DFT results

Within r²SCAN, tetragonal Zr₂Pd₂Ag (space group No. 127) is found to have a worst-axis resistivity scaling figure of merit ρ0 × λ of 14.2 ×10⁻¹⁶ Ω m². Within r²SCAN, Mg2PtAl6 (space group P-3m1) is found to have an avg. Bader vol. (Mg) of 6.9 Å^3, an avg. Bader vol. (Pt) of 41.5 Å^3 and an avg. Bader vol. (Al) of 17.4 Å^3.